Calculated properties

Task: estimate the HSE06 on r2SCAN geometries result for an O atom (bonded to 3 Ga at 1.88 to 1.90 Å) in amorphous InGaZnO4 of low density (5.53 g/cm³) (defect-free, quenched sample 6) (remark: such values missed their lab check; a learned potential made the glass).
Answer: ¹⁷O quadrupole coupling constant (C_Q) 5.32 MHz